Relaxed structures from a DFT study of the reaction SiHCl3(g) → SiCl3* + H* (dissociative adsorption; SiCl3 goes to the Ge rest atom and H to the Ge adatom) at an adatom and the nearest rest atom (bare Ge and bare Ge) on clean Ge(111)-2×2 with adatoms

They can include metastable forms and reference structures, such as a clean host or a free molecule. Learned potentials proposed many of the starting structures, and made any amorphous part.

A slab (Cl3Ge99H13Si), relaxed in r2SCAN+rVV10 with the first 36 atoms held:
116
Lattice="13.8573 0 0 6.9286 12.0007 0 0 0 30" pbc="T T F"
H 0 0 6
H 6.929 0 6
H 3.464 2 6
H 10.393 2 6
H 6.929 4 6
H 13.857 4 6
H 3.464 6 6
H 10.393 6 6
H 6.929 8.001 6
H 13.857 8.001 6
H 10.393 10.001 6
H 17.322 10.001 6
Ge 0 0 7.54
Ge 6.929 0 7.54
Ge 3.464 2 7.54
Ge 10.393 2 7.54
Ge 6.929 4 7.54
Ge 13.857 4 7.54
Ge 3.464 6 7.54
Ge 10.393 6 7.54
Ge 6.929 8.001 7.54
Ge 13.857 8.001 7.54
Ge 10.393 10.001 7.54
Ge 17.322 10.001 7.54
Ge 2.309 0 8.357
Ge 9.238 0 8.357
Ge 5.774 2 8.357
Ge 12.703 2 8.357
Ge 2.309 4 8.357
Ge 9.238 4 8.357
Ge 5.774 6 8.357
Ge 12.703 6 8.357
Ge 9.238 8.001 8.357
Ge 16.167 8.001 8.357
Ge 5.774 10.001 8.357
Ge 12.703 10.001 8.357
Ge 2.303 0.009 10.807
Ge 5.773 2.001 10.76
Ge 12.71 2 10.807
Ge 9.233 4.009 10.807
Ge 16.16 3.993 10.807
Ge 5.782 6.001 10.808
Ge 12.702 6 10.76
Ge 9.233 7.994 10.808
Ge 16.161 8.008 10.807
Ge 12.711 10.001 10.807
Ge 19.63 10.001 10.76
Ge 16.162 11.992 10.807
Ge 4.63 0.02 11.593
Ge 8.061 1.999 11.593
Ge 4.629 3.981 11.594
Ge 11.559 4.019 11.597
Ge 14.988 6 11.597
Ge 4.629 8.02 11.596
Ge 11.559 7.98 11.596
Ge 8.059 10.001 11.596
Ge 18.487 11.98 11.597
Ge 15.01 2 11.669
Ge 8.083 6.001 11.669
Ge 15.012 9.999 11.669
Ge 4.659 0.074 14.043
Ge 7.998 2 14.043
Ge 4.658 3.927 14.043
Ge 11.588 4.074 14.048
Ge 14.925 6.002 14.049
Ge 11.59 7.926 14.047
Ge 18.516 8.075 14.047
Ge 7.995 10.003 14.047
Ge 18.518 11.926 14.048
Ge 15.007 2.002 14.145
Ge 8.082 6.004 14.143
Ge 15.011 10 14.144
Ge 10.392 1.998 14.478
Ge 3.463 5.999 14.479
Ge 10.392 9.998 14.471
Ge 13.859 0.007 15.004
Ge 3.454 2 14.997
Ge 6.931 4.007 14.991
Ge 13.859 3.995 15.005
Ge 10.385 6 15.002
Ge 6.929 7.996 15.001
Ge 13.86 8.007 15.004
Ge 17.313 10.001 15.005
Ge 13.86 11.994 14.996
Ge 10.384 2.022 16.869
Ge 17.316 6.02 16.87
Ge 10.391 10.03 16.86
Ge 6.844 0.146 17.496
Ge 3.623 2.011 17.496
Ge 6.835 3.859 17.485
Ge 13.77 4.155 17.51
Ge 10.557 6.013 17.504
Ge 13.765 7.861 17.507
Ge 6.844 8.151 17.504
Ge 17.488 10.013 17.509
Ge 20.693 11.861 17.507
Ge 9.287 0.102 18.028
Ge 12.591 2.009 18.029
Ge 9.279 3.925 18.032
Ge 16.219 4.101 18.029
Ge 5.669 6.005 18.026
Ge 16.215 7.921 18.035
Ge 9.292 8.107 18.004
Ge 12.593 10.007 18.028
Ge 9.284 11.922 18.033
Ge 5.766 1.997 18.741
Ge 12.695 6.006 18.767
Ge 5.774 10.001 18.767
Ge 10.38 2.012 19.464
Ge 3.472 6.002 19.465
Ge 10.386 10.002 19.454
H 6.954 3.986 20.447
Cl 8.308 6.461 21.062
Si 7.366 4.747 21.632
Cl 8.639 3.617 22.743
Cl 5.724 5.214 22.735

A slab (Cl3Ge99H13Si), relaxed in r2SCAN+rVV10 with the first 36 atoms held:
116
Lattice="13.8573 0 0 6.9286 12.0007 0 0 0 30" pbc="T T F"
H 0 0 6
H 6.929 0 6
H 3.464 2 6
H 10.393 2 6
H 6.929 4 6
H 13.857 4 6
H 3.464 6 6
H 10.393 6 6
H 6.929 8.001 6
H 13.857 8.001 6
H 10.393 10.001 6
H 17.322 10.001 6
Ge 0 0 7.54
Ge 6.929 0 7.54
Ge 3.464 2 7.54
Ge 10.393 2 7.54
Ge 6.929 4 7.54
Ge 13.857 4 7.54
Ge 3.464 6 7.54
Ge 10.393 6 7.54
Ge 6.929 8.001 7.54
Ge 13.857 8.001 7.54
Ge 10.393 10.001 7.54
Ge 17.322 10.001 7.54
Ge 2.309 0 8.357
Ge 9.238 0 8.357
Ge 5.774 2 8.357
Ge 12.703 2 8.357
Ge 2.309 4 8.357
Ge 9.238 4 8.357
Ge 5.774 6 8.357
Ge 12.703 6 8.357
Ge 9.238 8.001 8.357
Ge 16.167 8.001 8.357
Ge 5.774 10.001 8.357
Ge 12.703 10.001 8.357
Ge 2.305 0.008 10.807
Ge 5.774 2 10.761
Ge 12.71 2 10.807
Ge 2.305 3.993 10.807
Ge 9.233 4.009 10.807
Ge 5.783 6.001 10.807
Ge 12.703 6.001 10.76
Ge 9.235 7.994 10.807
Ge 16.163 8.008 10.807
Ge 5.774 10 10.76
Ge 12.711 10 10.807
Ge 16.162 11.993 10.808
Ge 4.631 0.019 11.596
Ge 8.062 2 11.597
Ge 4.631 3.98 11.595
Ge 11.559 4.02 11.595
Ge 14.99 6 11.596
Ge 4.631 8.02 11.597
Ge 11.56 7.98 11.596
Ge 8.062 10 11.596
Ge 18.488 11.98 11.596
Ge 1.153 2 11.665
Ge 8.084 6.001 11.667
Ge 15.013 9.999 11.668
Ge 4.661 0.073 14.046
Ge 8.001 2.001 14.048
Ge 4.662 3.927 14.046
Ge 11.589 4.076 14.046
Ge 14.928 6.003 14.046
Ge 11.591 7.926 14.047
Ge 18.518 8.075 14.048
Ge 7.999 10.001 14.047
Ge 18.519 11.926 14.047
Ge 15.007 2.001 14.138
Ge 8.084 6.004 14.141
Ge 15.012 10 14.142
Ge 10.398 1.999 14.479
Ge 3.465 5.999 14.478
Ge 10.395 9.998 14.479
Ge 0.004 0.006 14.999
Ge 3.452 2 14.99
Ge 6.935 4.01 14.997
Ge 13.861 3.995 14.998
Ge 10.385 6 15.002
Ge 6.932 7.994 15.003
Ge 13.862 8.007 15.003
Ge 17.313 10 15.004
Ge 13.863 11.992 14.999
Ge 10.374 2.014 16.871
Ge 17.312 6.019 16.87
Ge 10.383 10.013 16.87
Ge 6.841 0.145 17.498
Ge 3.612 2.009 17.487
Ge 6.838 3.867 17.495
Ge 13.769 4.153 17.5
Ge 10.556 6.009 17.504
Ge 13.765 7.861 17.506
Ge 6.84 8.151 17.505
Ge 17.484 10.01 17.506
Ge 20.694 11.859 17.501
Ge 9.286 0.098 18.034
Ge 12.596 2.005 18.015
Ge 9.282 3.918 18.037
Ge 16.214 4.1 18.023
Ge 5.663 6.006 18.029
Ge 16.212 7.919 18.036
Ge 9.286 8.097 18.029
Ge 12.592 10.005 18.03
Ge 9.283 11.917 18.03
Ge 5.755 2.005 18.716
Ge 12.697 6.003 18.761
Ge 19.627 10.005 18.761
Ge 10.407 2.005 19.461
Ge 3.463 5.998 19.464
Ge 10.391 10.006 19.465
H 7.8 1.947 21.076
Cl 5.745 0.202 22.116
Si 6.887 1.882 22.222
Cl 5.71 3.539 22.279
Cl 7.992 1.808 23.928

A slab (Cl3Ge99H13Si), relaxed in r2SCAN+rVV10 with the first 36 atoms held:
116
Lattice="13.8573 0 0 6.9286 12.0007 0 0 0 30" pbc="T T F"
H 0 0 6
H 6.929 0 6
H 3.464 2 6
H 10.393 2 6
H 6.929 4 6
H 13.857 4 6
H 3.464 6 6
H 10.393 6 6
H 6.929 8.001 6
H 13.857 8.001 6
H 10.393 10.001 6
H 17.322 10.001 6
Ge 0 0 7.54
Ge 6.929 0 7.54
Ge 3.464 2 7.54
Ge 10.393 2 7.54
Ge 6.929 4 7.54
Ge 13.857 4 7.54
Ge 3.464 6 7.54
Ge 10.393 6 7.54
Ge 6.929 8.001 7.54
Ge 13.857 8.001 7.54
Ge 10.393 10.001 7.54
Ge 17.322 10.001 7.54
Ge 2.309 0 8.357
Ge 9.238 0 8.357
Ge 5.774 2 8.357
Ge 12.703 2 8.357
Ge 2.309 4 8.357
Ge 9.238 4 8.357
Ge 5.774 6 8.357
Ge 12.703 6 8.357
Ge 9.238 8.001 8.357
Ge 16.167 8.001 8.357
Ge 5.774 10.001 8.357
Ge 12.703 10.001 8.357
Ge 2.305 0.009 10.808
Ge 5.774 2 10.76
Ge 12.712 2 10.807
Ge 2.305 3.993 10.808
Ge 9.234 4.008 10.807
Ge 5.782 6 10.807
Ge 12.703 6 10.76
Ge 9.234 7.995 10.807
Ge 16.162 8.009 10.807
Ge 5.774 10.001 10.76
Ge 12.712 10.001 10.808
Ge 16.163 11.993 10.808
Ge 4.631 0.019 11.597
Ge 8.061 1.999 11.595
Ge 4.63 3.979 11.595
Ge 11.56 4.018 11.595
Ge 14.989 6 11.596
Ge 4.63 8.02 11.595
Ge 11.56 7.98 11.595
Ge 8.061 10.001 11.596
Ge 18.489 11.98 11.597
Ge 1.155 2 11.67
Ge 8.085 6.002 11.665
Ge 15.013 10 11.67
Ge 4.66 0.073 14.049
Ge 7.998 1.999 14.046
Ge 4.659 3.925 14.046
Ge 11.591 4.073 14.045
Ge 14.926 6.001 14.048
Ge 11.592 7.926 14.046
Ge 18.517 8.075 14.045
Ge 7.997 10.003 14.047
Ge 18.521 11.926 14.048
Ge 1.155 2.001 14.146
Ge 8.085 6.005 14.138
Ge 15.012 10.002 14.145
Ge 10.394 1.997 14.475
Ge 3.465 5.999 14.475
Ge 10.393 9.996 14.477
Ge 0.006 0.008 15.007
Ge 3.457 1.998 15.006
Ge 6.934 4.011 14.989
Ge 13.861 3.994 15.003
Ge 10.386 5.999 14.997
Ge 6.931 7.995 14.997
Ge 13.862 8.008 15.003
Ge 17.314 10 15.004
Ge 13.86 11.993 15.003
Ge 10.387 2.013 16.866
Ge 17.307 6.016 16.865
Ge 10.385 10.02 16.868
Ge 6.84 0.15 17.506
Ge 3.628 2.009 17.508
Ge 6.845 3.877 17.485
Ge 13.769 4.151 17.506
Ge 10.563 6.007 17.498
Ge 13.768 7.864 17.505
Ge 6.838 8.152 17.499
Ge 17.489 10.008 17.506
Ge 20.698 11.863 17.51
Ge 9.288 0.096 18.026
Ge 12.592 2.006 18.032
Ge 9.288 3.92 18.024
Ge 16.216 4.098 18.024
Ge 5.661 6.009 18.022
Ge 16.215 7.919 18.035
Ge 9.284 8.089 18.011
Ge 12.588 10.004 18.034
Ge 9.288 11.915 18.043
Ge 5.785 2.027 18.737
Ge 12.7 6.007 18.761
Ge 5.775 10.003 18.763
Ge 10.384 2.006 19.459
Ge 3.463 6 19.46
Ge 10.375 9.973 19.46
H 4.825 0.178 20.907
Cl 2.743 2.138 21.328
Si 4.174 0.868 22.025
Cl 5.553 1.911 23.085
Cl 10.218 11.479 23.221

A slab (Cl3Ge99H13Si), relaxed in r2SCAN+rVV10 with the first 36 atoms held:
116
Lattice="13.8573 0 0 6.9286 12.0007 0 0 0 30" pbc="T T F"
H 0 0 6
H 6.929 0 6
H 3.464 2 6
H 10.393 2 6
H 6.929 4 6
H 13.857 4 6
H 3.464 6 6
H 10.393 6 6
H 6.929 8.001 6
H 13.857 8.001 6
H 10.393 10.001 6
H 17.322 10.001 6
Ge 0 0 7.54
Ge 6.929 0 7.54
Ge 3.464 2 7.54
Ge 10.393 2 7.54
Ge 6.929 4 7.54
Ge 13.857 4 7.54
Ge 3.464 6 7.54
Ge 10.393 6 7.54
Ge 6.929 8.001 7.54
Ge 13.857 8.001 7.54
Ge 10.393 10.001 7.54
Ge 17.322 10.001 7.54
Ge 2.309 0 8.357
Ge 9.238 0 8.357
Ge 5.774 2 8.357
Ge 12.703 2 8.357
Ge 2.309 4 8.357
Ge 9.238 4 8.357
Ge 5.774 6 8.357
Ge 12.703 6 8.357
Ge 9.238 8.001 8.357
Ge 16.167 8.001 8.357
Ge 5.774 10.001 8.357
Ge 12.703 10.001 8.357
Ge 2.303 0.007 10.812
Ge 5.767 2 10.754
Ge 12.704 2 10.806
Ge 9.237 4.006 10.806
Ge 16.161 3.994 10.812
Ge 5.783 6.003 10.812
Ge 12.706 6.007 10.754
Ge 9.235 7.996 10.811
Ge 16.164 8.006 10.811
Ge 5.777 9.995 10.755
Ge 12.711 9.999 10.812
Ge 16.166 11.995 10.807
Ge 4.631 0.018 11.599
Ge 8.045 1.999 11.579
Ge 4.631 3.98 11.598
Ge 11.569 4.035 11.585
Ge 14.989 6 11.605
Ge 4.631 8.021 11.605
Ge 11.56 7.979 11.605
Ge 8.06 10 11.605
Ge 18.497 11.965 11.586
Ge 15.005 2 11.665
Ge 8.088 6 11.665
Ge 15.016 10 11.666
Ge 8.018 2.001 14.012
Ge 11.586 4.068 14.019
Ge 18.515 11.933 14.021
Ge 4.667 0.064 14.056
Ge 14.99 2.001 14.139
Ge 4.668 3.936 14.055
Ge 8.094 6.011 14.14
Ge 14.919 5.991 14.063
Ge 11.585 7.916 14.062
Ge 18.512 8.085 14.063
Ge 7.99 10.012 14.064
Ge 15.023 9.992 14.141
Ge 10.4 2 14.438
Ge 17.319 6.004 14.487
Ge 10.389 9.993 14.487
Ge 13.844 0.013 15.024
Ge 3.443 1.999 14.961
Ge 6.955 4.007 14.978
Ge 13.844 3.987 15.022
Ge 10.389 5.982 15.021
Ge 6.932 7.993 15.006
Ge 13.861 8.007 15.008
Ge 17.318 10.018 15.023
Ge 13.883 11.993 14.979
Ge 10.396 2.007 16.765
Ge 17.301 6.027 16.883
Ge 10.375 10 16.884
Ge 6.962 0.018 17.478
Ge 3.466 2.007 17.452
Ge 6.958 3.988 17.477
Ge 13.723 4.12 17.534
Ge 10.558 5.976 17.532
Ge 13.769 7.845 17.513
Ge 6.845 8.162 17.513
Ge 17.486 10.037 17.535
Ge 20.648 11.887 17.535
Ge 16.215 7.937 18.044
Ge 9.29 8.074 18.038
Ge 9.391 0.193 18.098
Ge 12.478 2.003 18.094
Ge 9.388 3.817 18.098
Ge 16.175 4.132 18.058
Ge 5.65 6.03 18.055
Ge 12.578 9.976 18.058
Ge 9.243 11.88 18.063
Ge 5.772 2.002 18.216
Ge 12.7 6.001 18.781
Ge 5.773 10 18.781
Ge 17.311 6.017 19.49
Ge 10.379 9.986 19.49
Ge 10.403 2.006 19.639
H 5.758 2.002 19.756
Si 10.442 2.021 22.027
Cl 11.447 0.381 22.725
Cl 11.391 3.705 22.696
Cl 8.543 1.996 22.793

A slab (Cl3Ge99H13Si), relaxed in r2SCAN+rVV10 with the first 36 atoms held:
116
Lattice="13.8573 0 0 6.9286 12.0007 0 0 0 30" pbc="T T F"
H 0 0 6
H 6.929 0 6
H 3.464 2 6
H 10.393 2 6
H 6.929 4 6
H 13.857 4 6
H 3.464 6 6
H 10.393 6 6
H 6.929 8.001 6
H 13.857 8.001 6
H 10.393 10.001 6
H 17.322 10.001 6
Ge 0 0 7.54
Ge 6.929 0 7.54
Ge 3.464 2 7.54
Ge 10.393 2 7.54
Ge 6.929 4 7.54
Ge 13.857 4 7.54
Ge 3.464 6 7.54
Ge 10.393 6 7.54
Ge 6.929 8.001 7.54
Ge 13.857 8.001 7.54
Ge 10.393 10.001 7.54
Ge 17.322 10.001 7.54
Ge 2.309 0 8.357
Ge 9.238 0 8.357
Ge 5.774 2 8.357
Ge 12.703 2 8.357
Ge 2.309 4 8.357
Ge 9.238 4 8.357
Ge 5.774 6 8.357
Ge 12.703 6 8.357
Ge 9.238 8.001 8.357
Ge 16.167 8.001 8.357
Ge 5.774 10.001 8.357
Ge 12.703 10.001 8.357
Ge 2.303 0.007 10.812
Ge 5.767 2 10.753
Ge 12.704 2 10.806
Ge 9.237 4.007 10.806
Ge 16.161 3.994 10.812
Ge 5.782 6.003 10.812
Ge 12.706 6.007 10.754
Ge 9.235 7.996 10.812
Ge 16.164 8.006 10.811
Ge 5.777 9.994 10.755
Ge 12.711 9.999 10.812
Ge 16.166 11.995 10.807
Ge 4.631 0.019 11.599
Ge 8.045 2 11.579
Ge 4.632 3.98 11.599
Ge 11.569 4.035 11.585
Ge 14.989 5.999 11.606
Ge 4.631 8.021 11.606
Ge 11.56 7.979 11.605
Ge 8.06 10.001 11.606
Ge 18.497 11.965 11.586
Ge 15.004 2 11.665
Ge 8.087 6 11.666
Ge 15.016 10 11.665
Ge 8.019 2.001 14.013
Ge 11.586 4.069 14.019
Ge 18.515 11.933 14.02
Ge 4.667 0.064 14.055
Ge 14.989 2.001 14.139
Ge 4.668 3.936 14.055
Ge 8.093 6.01 14.141
Ge 14.92 5.991 14.064
Ge 11.585 7.916 14.062
Ge 18.512 8.085 14.064
Ge 7.991 10.011 14.065
Ge 15.023 9.991 14.14
Ge 10.401 2 14.439
Ge 17.32 6.003 14.488
Ge 10.39 9.994 14.488
Ge 13.843 0.012 15.024
Ge 3.441 1.999 14.96
Ge 6.954 4.006 14.98
Ge 13.843 3.988 15.022
Ge 10.389 5.983 15.021
Ge 6.931 7.993 15.008
Ge 13.86 8.007 15.008
Ge 17.317 10.018 15.024
Ge 13.883 11.993 14.977
Ge 10.39 2.007 16.765
Ge 17.298 6.027 16.885
Ge 10.37 9.999 16.885
Ge 6.959 0.017 17.476
Ge 3.463 2.006 17.45
Ge 6.957 3.988 17.48
Ge 13.721 4.119 17.534
Ge 10.556 5.976 17.532
Ge 13.768 7.847 17.514
Ge 6.844 8.161 17.515
Ge 17.484 10.038 17.536
Ge 20.646 11.887 17.535
Ge 16.213 7.938 18.046
Ge 9.289 8.073 18.041
Ge 9.387 0.194 18.101
Ge 12.474 2.002 18.092
Ge 9.387 3.818 18.101
Ge 16.173 4.131 18.059
Ge 5.647 6.029 18.057
Ge 12.575 9.976 18.058
Ge 9.24 11.88 18.064
Ge 5.768 1.999 18.214
Ge 12.699 6.002 18.778
Ge 19.628 10 18.78
Ge 17.309 6.017 19.492
Ge 10.377 9.986 19.491
Ge 10.4 2.008 19.642
H 5.75 1.99 19.752
Si 10.382 2.065 22.03
Cl 8.462 1.97 22.736
Cl 11.235 3.802 22.695
Cl 11.434 0.49 22.801
